First-principles data

formula & symmetry & system & method & result \\
\hline
Ag16Cu8RuP7Se32 & P1 & - & r2SCAN & formation energy -0.2 eV/atom \\
Hf2Ta2C3S & R3m & non-spin-polarized & r2SCAN & formation energy -1.0 eV/atom \\
GaSbO4 & Cmmm & (010) face & r2SCAN+rVV10 & χ (semilocal DFT) 6.28 eV; IE (semilocal DFT) 8.19 eV \\
NbZn2Ga & P4/mmm & - & r2SCAN+rVV10 & formation energy -0.3 eV/atom \\
Ca2Ni3 & Cmce & - & r2SCAN & incompressibility 76 GPa \\
cubic double perovskite Ba2YbTaO6 & - & - & r2SCAN & formation energy -3.4 eV/atom \\
SnIrSe & Pbca & - & r2SCAN & shear modulus 83 GPa; Young's modulus (Y) 205 GPa \\
La2YAs2 & R-3m & - & r2SCAN & shear modulus 30 GPa; Young's modulus (Y) 75 GPa \\
BiZr4Te3 & Pmmn & (001) face & r2SCAN+D4 & work function φ 3.8 eV \\
Ba16Zr3Ti12RuO48 & P1 & - & HSE06 & theoretical bandgap energy 2.0 eV \\
Sr2RuTaO6 & C2/m & - & r2SCAN & net spin moment 0.1 μ_B/atom \\
Na2Hf(OH)6 & R-3 & - & r2SCAN+rVV10 & shear modulus 25 GPa; Young's modulus (Y) 61 GPa \\
Zr3TiN4 & R-3m & interstitial H & r2SCAN & binding energy of a single interstitial H atom -1.51 eV; volume change on inserting one H atom 2.9 Å3; change in the cell's net magnetic moment due to a single hydrogen interstitial 0.00 Bohr magnetons \\
TaVB3 & Cmcm & single indium impurity atom & r2SCAN & solution energy of In relative to its pure element 3.36 eV; solution energy of In at the solubility limit 3.36 eV; volume change per In solute atom 7.2 Å3 \\
SrAu2O4 & I41/a & - & r2SCAN & formation energy -1.2 eV/atom \\
Tl3VO4 & Imm2 & - & r2SCAN+rVV10 & incompressibility 34 GPa \\
Sb2F7 & P21/m & interstitial H & the study of a defect (r2SCAN+rVV10, against HSE06's band edges) & formation energy of the defect with the Fermi level at mid-gap, under growth conditions that favour it 0.51 eV \\
hexagonal Rb3Bi & - & (0001) face & r2SCAN+rVV10 & E_vac − E_VBM 2.2 eV \\
CuCd2GaTe4 & I-4 & - & HSE06 & theoretical smallest valence-to-conduction band separation at the same k-point 1.26 eV; bandgap calculated with spin–orbit coupling (SOC) 1.00 eV; density 5.77 g/cm³; E_hull (compound itself excluded from the hull) 12 meV per atom \\
Cd2Sn2Sb3P & C2 & - & r2SCAN+rVV10 & density 5.60 g/cm³; E_hull (compound itself excluded from the hull) 17 meV per atom; cohesive energy per atom 2.75 eV/atom \\
Ti3NbAl2C2 & P3m1 & (10-11) face & PBEsol & surface energy per unit area 2.5 J/m² \\
Mg2PdAl3 & R-3m & (11-20) face & r2SCAN & surface energy per unit area 1.0 J/m² \\
ThTaN3 & Pnma & - & r2SCAN & density 11.54 g/cm³; E_hull (compound itself excluded from the hull) -174 meV per atom; cohesive energy per atom 7.36 eV/atom \\
Ag8Nb(BC4N4)7(CN)4 & R3 & - & r2SCAN & shear modulus 3 GPa; Young's modulus (Y) 7 GPa \\